Simulation summary

| formula | space group | case | method | remark | result | lab value |
|---|---|---|---|---|---|---|
| Si5C3Ge2 | Cm | - | PET-OMat-S (machine-learned potential) | - | formation enthalpy 0.17 eV/atom | - |
| Ca2AuN (calcium gold nitride) | #63 | - | PET-OMAD-S (machine-learned potential) | - | formation enthalpy -0.84 eV/atom | - |
| CoPdNi | P3m1 | (11-20) slab, 7.8 Å thick film | PBE | - | total magnetic moment per atom 0.95 μ_B/atom | - |
| LuSc2TaO7 | C2221 | - | PBEsol | doubtful | electron effective mass 1.11 m_0 | - |
| rock-salt lead monoselenide | Fm-3m | neutral O interstitial, cell size N$_{atoms}$ = 32 | HSEsol | - | theoretical largest eigenvalue gap in the neighborhood of the Fermi level 0.779 eV; theoretical gap between the highest occupied and lowest unoccupied levels 0.779 eV | undoped PbSe (Fm-3m): band gap = 0.27 eV (approximate) |
| ordered PdPtGe$_{0.5}$Si$_{1.5}$ | Pm | neutral Pd vacancy (next to 2 Ge, 4 Pt and 4 Si), relative to the pure elements, supercell of 32 atoms | PET-OMAD-S (machine-learned potential) | - | E$_{form}$ 1.59 eV | - |
| tetragonal yttrium dicarbide | - | Y-site Ca, site fraction 1/8 | LDA | - | near-Fermi-level density of states (DOS, window half-width ≈ 0.4 eV) 0.245 states/eV per atom | - |
| ZrSSe | R3m | isolated sheet, 3-layer | PBE+D3(BJ) | - | theoretical minimum direct band gap 0.744 eV | - |
| tetragonal WSi2 | I4/mmm | V substituting for W, 11.1% V | PBE | - | near-Fermi-level density of states (DOS, window half-width ≈ 0.4 eV) 0.186 states/eV per atom | - |
| ordered GaSe$_{0.5}$S$_{0.5}$ | P6$_{3}$mc | - | PBE+D3(BJ) | - | hole effective mass (harmonic mean over directions) 0.322 m_0 | - |
| ZrTi3S5O3 | Amm2 | - | MACE-MPA-0+D3(BJ) (machine-learned potential) | doubtful: the cell and its end members may not have kept one structure | energy relative to the composition-weighted average of ZrTi$_{3}$O$_{8}$ and ZrTi$_{3}$S$_{8}$ in their Cmmm forms 111.0 meV/atom | - |
| Ga3PAsSb | Cm | (010) surface, 6.2 Å film | PBEsol | - | ionization energy 4.95 eV | - |
| Al$_{4}$Sb$_{2}$AsBi | I-42m | - | mBJ | - | electron effective mass 0.11 m_0 | - |
| Au$_{5}$Ga | R32 | neutral Ga vacancy, supercell of 24 atoms, under gallium-rich conditions | PBEsol | - | E$_{form}$ 1.10 eV | - |
| VSn$_{2}$PtS$_{8}$ | P2 | isolated sheet, 2-layer | PBE+D3(BJ) | - | total magnetic moment per atom 0.08 μ_B/atom | - |
| GaVGe$_{2}$ | P3m1 | (11-20) slab, 6.2 Å thick film | PBEsol | doubtful: the cell's symmetry or starting geometry may have kept it from a lower structure | near-Fermi-level density of states (DOS, window half-width ≈ 0.2 eV) 0.689 states/eV per atom | - |
| body-centered cubic elemental tantalum | - | - | LDA | - | Poisson's ratio (Hill) 0.363; polycrystalline longitudinal elastic wave velocity v$_{l}$ 4.294 km s⁻¹; polycrystalline transverse sound velocity 1.993 km s⁻¹; Debye temperature derived from elastic moduli 259.3 K | Poisson's ratio = 0.35 (body-centered cubic), longitudinal speed of sound = 4100 m/s (bcc), transverse speed of sound = 2 km/s (293 K), Debye temperature = 231 K (calorimetric, low-temperature limit, normal state) |
| ordered Mg$_{0.2}$Cd$_{0.8}$S$_{0.2}$Se$_{0.8}$ | Imm2 | - | PBE+D3 | - | hole effective mass (harmonic mean over directions) 0.285 m_0 | - |
| TiPd2Zn | P4/mmm | (110) surface, 9.1 Å film | PBEsol | - | ⟨d$_{NN}$⟩ 2.599 Å; z$_{max}$ − z$_{min}$ of the slab's atomic positions 7.249 Å; shortest interatomic distance 2.548 Å | - |
| indium(II) telluride | C2/m | (110) slab, 8.3 Å thick film | PBEsol | - | ⟨d$_{NN}$⟩ 2.903 Å; z$_{max}$ − z$_{min}$ of the slab's atomic positions 7.519 Å; shortest interatomic distance 2.888 Å | - |
| IrCuAl$_{2}$ | P4/mmm | (110) slab, 8.4 Å thick film | PET-MAD-S 1.6 (machine-learned potential) | - | specific surface energy 1.68 J/m² | - |
| metallic silver | - | slab model of the (001) surface, thickness t ≈ 10 Å | PBE | - | theoretical E$_{gap}$ 0.00 eV | - |
| akimotoite (magnesium metasilicate) | - | (0001) slab, 9.1 Å thick film | r2SCAN | - | conduction band minimum below the vacuum level 0.65 eV | - |
| gallium mononitride | - | slab model of the (10-10) surface, thickness t ≈ 8 Å | TPSS | - | conduction band minimum below the vacuum level 3.91 eV | - |